nickel chromium antimonide (NiCrSb2) (No. 194), with the lattice vectors of NiWSb2 by MACE-MPA-0 (machine-learned potential) => Hill shear modulus 24.39 GPa, isotropic Young's modulus in the Voigt–Reuss–Hill (VRH) scheme 64.43 GPa, stiffness matrix element C11 81.36 GPa, stiffness matrix element C12 37.98 GPa, stiffness matrix element C13 57.53 GPa, stiffness matrix element C33 75.77 GPa
ordered In0.5Ga0.5As0.25Sb0.75 (No. 166) by SevenNet-0 (machine-learned potential) => Hill shear modulus 16.72 GPa, isotropic Young's modulus in the Voigt–Reuss–Hill (VRH) scheme 45.13 GPa, stiffness matrix element C11 71.67 GPa, stiffness matrix element C12 37.32 GPa, stiffness matrix element C13 42.52 GPa, stiffness matrix element C33 61.81 GPa
ordered In0.6Ga0.4P0.4As0.6 (No. 160) by PET-OMat-S (machine-learned potential) => Hill shear modulus 29.87 GPa, isotropic Young's modulus in the Voigt–Reuss–Hill (VRH) scheme 75.91 GPa, stiffness matrix element C11 97.99 GPa, stiffness matrix element C12 34.95 GPa, stiffness matrix element C13 29.52 GPa, stiffness matrix element C33 112.6 GPa
B1 InAs, at 1 GPa by MACE-MPA-0 (machine-learned potential) => Hill shear modulus 28.60 GPa, isotropic Young's modulus in the Voigt–Reuss–Hill (VRH) scheme 75.58 GPa, stiffness matrix element C11 136.4 GPa, stiffness matrix element C12 37.57 GPa, stiffness matrix element C44 19.50 GPa, Poisson's ratio from the Hill-averaged bulk and shear moduli 0.321 [experimental value: InAs (F-43m) at ambient pressure: Young's modulus = 74 GPa, Poisson's ratio = 0.3; InAs (zincblende, F-43m) at ambient pressure: shear modulus = 31.4 GPa (isotropic polycrystal average)]
ordered Mn2Ga0.5Al0.5 (No. 65) by SevenNet-l3i5 (machine-learned potential) (remark: doubtful: it relaxed to a cell whose proportions differ from the given one's by over 8%) => Hill shear modulus 62.01 GPa, isotropic Young's modulus in the Voigt–Reuss–Hill (VRH) scheme 158.7 GPa, Poisson's ratio from the Hill-averaged bulk and shear moduli 0.279, longitudinal acoustic velocity (polycrystalline average) 5.312 km s⁻¹, aggregate shear-wave velocity VS 2.939 km s⁻¹, Debye characteristic temperature from elastic data 423.5 K
TiNb4 intermetallic (No. 12) by PET-OMAD-S (machine-learned potential) => Hill shear modulus 19.05 GPa, isotropic Young's modulus in the Voigt–Reuss–Hill (VRH) scheme 54.61 GPa, Poisson's ratio from the Hill-averaged bulk and shear moduli 0.433, longitudinal acoustic velocity (polycrystalline average) 4.478 km s⁻¹, aggregate shear-wave velocity VS 1.537 km s⁻¹, Debye characteristic temperature from elastic data 201.3 K
strontium lead selenide (SrPbSe2) (No. 123) by PET-OMat-S (machine-learned potential) => Hill shear modulus 25.11 GPa, isotropic Young's modulus in the Voigt–Reuss–Hill (VRH) scheme 62.81 GPa, highest Gamma-point phonon wavenumber of the calculated cell 143.3 cm-1, Poisson's ratio from the Hill-averaged bulk and shear moduli 0.251, longitudinal acoustic velocity (polycrystalline average) 3.509 km s⁻¹, aggregate shear-wave velocity VS 2.023 km s⁻¹
TaMoIrRh (Pmmm), on the lattice of WMoIrRh by PET-OMat-S (machine-learned potential) => Hill shear modulus 122.8 GPa, isotropic Young's modulus in the Voigt–Reuss–Hill (VRH) scheme 325.4 GPa, Poisson's ratio from the Hill-averaged bulk and shear moduli 0.324, longitudinal acoustic velocity (polycrystalline average) 5.456 km s⁻¹, aggregate shear-wave velocity VS 2.781 km s⁻¹, Debye characteristic temperature from elastic data 376.6 K